Computed values

formula	space group	case	theory	remark	result	experiment
Hg2SSe	P3m1, no. 156	(11-20) surface, 6.4 Å thick	PBEsol	-	calculated band gap 1.23 eV	-
WTiN2	P-6m2, no. 187	(11-20) surface, 5.7 Å thick	PBEsol	-	mean distance to the nearest neighbour 2.042 Å; distance between the film's outermost nuclei 4.138 Å; shortest distance between two atoms 1.984 Å	-
K2PtCl4	P4/mmm	Sb substituting for Pt, 1 in 4	PBE0@PBE	-	calculated widest gap near the Fermi level 2.378 eV; calculated gap between filled and empty levels 2.378 eV; net spin moment of the cell 1 μB; largest spin moment on one atom 0.298 μB	-
Bi2NiPd	P-3m1, no. 164	(11-20) surface, 4.2 Å thick	PBE	-	work function 3.71 eV	-
CaHgOS	P63mc	F substituting for O, under +1.6% of biaxial strain in the (0001) plane (on the ordered crystal's own axes), 25% F	PBEsol	-	lattice constant a 3.895 Å; lattice constant c 12.33 Å; mean distance from the doped site to its 4 nearest neighbours 2.459 Å; change in volume per atom 2.753 %	-
Ti3Hf2N5	I4/mmm, no. 139	-	PBEsol	-	density of states within about 0.4 eV of the Fermi level 0.376 states/eV per atom	-
orthorhombic tridymite (SiO2)	C2221	B substituting for Si, 1 in 12	HSE06	-	calculated widest gap near the Fermi level 6.133 eV; calculated gap between filled and empty levels 0.915 eV; net spin moment of the cell 1 μB; largest spin moment on one atom 0.254 μB	undoped SiO2 (phase not stated): band gap = 9.0 eV (300 K)
ScBiFe2O6	R3	Ni substituting for Fe (3-fold site), 1 in 8	PBEsol	doubtful: it includes the strain energy of another functional's geometry	substitution energy 1.70 eV	-
CSi7	Amm2	neutral Si-on-C antisite, 32-atom cell	PBE	-	mean outward shift of the defect site's first shell of neighbours 0.314 Å; largest shift of a host atom 0.330 Å	-
MoTiN2	P-3m1, no. 164	-	PBE	-	volume 9.9 Å³ per atom	-
beta-ZnP2	P21/c	(001) surface, 3.7 Å film	PBE	-	surface energy 0.52 J/m²	-
Zn2Cd2Se3Te	P3m1	neutral Zn vacancy (next to 1 Se and 3 Te), 32-atom cell, from the pure elements	PBE	doubtful: it includes the strain energy of another functional's geometry	formation energy 2.04 eV	-
Zn2CaSb2	P-3m1, no. 164	As-on-Sb substitution (AsSb), substitution level 1/12	MACE-MPA-0 (machine-learned potential)	-	substitution energy -0.33 eV	-
Ni2Co3Si10	R-3m, no. 166	-	PET-OMat-S (machine-learned potential)	-	formation energy -0.42 eV per atom	-
B31 nickel monosilicide	-	(100) surface, 5.1 Å thick	PBE	doubtful: it includes the strain energy of another functional's geometry	surface energy 2.10 J/m²	-
ZnCdBe2Se4	Cm, no. 8	-	PBEsol	-	mean distance from Se to its 2 nearest neighbours 2.270 Å	-
hcp Ag	P63/mmc	(10-10) surface, 4.9 Å film	PBEsol	-	work function 4.43 eV	Ag (phase not stated): work function = 4.26 eV (relatively uncertain, photoemission)
LaSrSi4	P2/c, no. 13	-	rSCAN	-	density of states within about 0.4 eV of the Fermi level 0.346 states/eV per atom	-
VMo4	Fmmm	(010) surface, 4.4 Å film	PBE	-	work function 4.45 eV	-
SnGe4	C2/m, no. 12	-	PBE	-	formation energy 0.03 eV per atom	-
Pd2CaGe2	I4/mmm, no. 139	(100) surface, 6.5 Å thick	PBE	-	density of states within about 0.2 eV of the Fermi level 0.539 states/eV per atom	-
CuAl	R-3m, no. 166	(10-10) surface, 6.3 Å thick	AM05	-	work function 4.13 eV	-
SnSiGe2	P3m1, no. 156	B-on-Si substitution (BSi) (site 2 of 3), substitution level 1/9	PBE	-	lattice constant a 4.142 Å; lattice constant c 20.36 Å; mean distance from the doped site to its 4 nearest neighbours 2.219 Å; change in volume per atom -2.540 %	-
Sc2In2AlN5	Imm2	-	PBEsol	-	lattice constant a 3.150 Å; lattice constant b 4.535 Å; lattice constant c 15.75 Å	-
Cu3Se2	Cmm2, no. 35	Br-on-Se substitution (BrSe) (8-fold site), substitution level 1/12	LDA	doubtful: it includes the strain energy of another functional's geometry	substitution energy -0.11 eV	-
ZnS (zinc(II) sulfide)	P42/mnm, no. 136	neutral missing Zn atom (VZn), 32-site supercell	PBEsol	doubtful	net spin moment of the cell 0.400 μB; largest spin moment on one atom 0.036 μB	-
InVB2O6	R-3, no. 148	-	LDA+U	-	net magnetic moment 0.20 μB per atom	-
RuAg	P-6m2, no. 187	(11-20) surface, 6.7 Å thick	PBEsol	-	surface energy 1.62 J/m²	-
GeSi5N8	Pm, no. 6	neutral missing Si atom (VSi) (site 4 of 5), relative to the pure elements, supercell of 28 atoms	PBEsol	doubtful: the cell isn't fully relaxed	formation energy 11.86 eV	-
SnHgNa2	F-43m, no. 216	-	PBEsol	-	formation energy -0.24 eV per atom	-
Al3TaTi2	Pmmm, no. 47	(110) surface, 9.2 Å thick	PBEsol	-	work function 4.51 eV	-
Mo2WTa2	Fmmm, no. 69	-	EAM (force field)	-	volume 16.6 Å³ per atom	-